Computed values

Q: What does r²SCAN shifted to the HSE06 gap with spin–orbit coupling give for CaLaNpO₆ (P3̄1c)?
A: The zero-frequency electronic refractive index is 2.05, the electronic dielectric constant is 4.21, the refractive index at 589 nm is 2.13, the long-wavelength Δn is 0.081, the 589 nm birefringence is 0.087 and the absorption threshold for vertical transitions at α = 1 μm⁻¹ is 2.80 eV.